Calculations on a Zr₈C₂O(001) slab in C2/m with DFT (r2SCAN) yield a work function of 3.8 eV.
Calculations on a FeSmSi(001) slab in P4/nmm with DFT (r2SCAN) yield a work function of 2.3 eV.